* near-interfacial V_O in an amorphous La₂O₃/SiO₂ bilayer, both layers amorphous, interface 2, depth 2.2 Å into a-La₂O₃, 4 lanthanum neighbors: HISS (remark: one site in one model; shallow levels aren't counted; a nearby site is lower; a lower state of another sort isn't counted; a lower structure may be missing) preferred charge state for a Fermi level at the valence band top of amorphous La₂O₃ 2 e, q at E_F = E_CBM of amorphous La₂O₃ 0.00 e
* H interstitial near the amorphous La₂O₃/amorphous HfO₂ interface, within amorphous La₂O₃, 1.2 Å off interface 1, attached to 1 O in charge state q = +1, to 3 La in charge state q = -1: DFT-r2SCAN (remark: one site in one model; shallow levels aren't counted; includes a wider rearrangement of the stack) preferred charge state for a Fermi level at the valence band top of amorphous La₂O₃ 1 e, q at E_F = E_CBM of amorphous La₂O₃ -1 e